cubic TbHg (100) on hexagonal InN (10$\bar{1}$0) | r²SCAN+rVV10 | shortest distance across the interface: 2.38 Å | interface dipole barrier: -0.731 eV
V (110) on top of La$_2$O$_3$ (0001) (A-type sesquioxide structure) | r²SCAN+rVV10 | interface distance d$_{int}$: 1.17 Å